RPBE on rescaled r²SCAN geometries run on single B atom inserted into amorphous Ti35Si22N43, in one cell, at the highest saddle of the easiest endless path, with nearby atoms N 1.90, Si 1.96, Ti 2.03, Si 2.09, Ti 2.16, Ti 2.24 Å away, without zero-point energy (remark: not checked against measurements; a most stable site has a host atom moved to another place, and a lower one may have been missed; for H in metallic glasses such barriers are mostly above the measured ones; a learned potential made the glass) finished: activation energy for diffusion = 2.23 eV